Calculated properties

Crystal, Symmetry, Method, Lightness (L*), CIE 1976 a* coordinate, Colour coordinate b*, C* (CIELAB color)
Ba2Rh5Si4, Fmmm, DFT-r2SCAN, 74, -1, 11, 11
La₄As₃Te, "Pmmm, No. 47", r2SCAN+rVV10, 63, 0.00, -1, 1
Ba2Ag3InBi4, P-4m2, r2SCAN+rVV10, 75, 0.00, -1, 1
YCoP, "P6₃/mmc, No. 194", DFT-r2SCAN, 77, -1, 21, 21
CaZrAl₄, "F4̄3m, No. 216", DFT-r2SCAN, 81, 0.00, 0.00, 0.00
Ba₂AgGa₂, "C2/m, No. 12", DFT-r2SCAN, 76, 0.00, 13, 13
Hf₂PS₂, "R3̄m, No. 166", r2SCAN+rVV10, 66, 16, 17, 23
Zr₆GaSn, "Pm3̄, No. 200", DFT-r2SCAN, 81, 0.00, 4, 4
BaCa₂YPt, "P4/mmm, No. 123", DFT-r2SCAN, 77, -2, 5, 5
VRh₆Sb, "P4/mmm, No. 123", DFT-r2SCAN, 88, 0.00, 0.00, 1
IrPtSn₂, "P3̄m1, No. 164", DFT-r2SCAN, 79, 0.00, 8, 8
SrZnGa₃, "I4̄m2, No. 119", DFT-r2SCAN, 81, -2, 0.00, 2